Calculated properties

Crystal	Symmetry	Case	Functional	Remark	Result
TiSi2O6	C222, no. 21	-	rigid-ion Morse (force field)	without LO-TO splitting	highest optical phonon frequency at Γ 1065 cm^-1
In3AsSb2	P3m1, no. 156	-	DFT (PBE)	doubtful	density of states within about 0.2 eV of the Fermi energy 0.041 states/eV per atom
AlIn2PAs2	P3m1, no. 156	-	DFT (PBE)	-	lattice parameter a 4.210 Å; unit cell dimension c 10.33 Å; mass density 4.581 g cm⁻³; average nearest-neighbor distance 2.535 Å
NiCO3	R-3c, no. 167	+1% equibiaxial strain in (0001), other strain components zero	SevenNet-0 (machine-learned potential)	-	total energy per atom referenced to zero strain 2.117 meV per atom; mean biaxial stress (tension positive) 3.595 GPa